Simulation summary

Compound & Space group & Case & Functional & Hole mass (harmonic mean over directions) [m_e] & Energy relative to the unstrained cell [meV/atom] & Uniaxial stress, positive in tension [GPa] \\
\hline
HfO2 & Pca21 & +3% uniaxial strain along [100], other dimensions held & DFT-PBE & 2.250 & 8.168 & 6.859 \\